Simulation summary

ordered Sc0.5In0.5N in R-3m, No. 166
functional: DFT-r2SCAN
calculated widest band gap in the vicinity of the Fermi level: 2.314 eV
calculated occupied-unoccupied gap: 2.314 eV

tetragonal FeTe in P4/nmm, sheet, 1 layer
functional: DFT (LDA)
remark: doubtful
electronic density of states near the Fermi level (within about 0.2 eV): 0.702 states/eV per atom
spin polarisation of the electronic states near the Fermi level: -24.68 %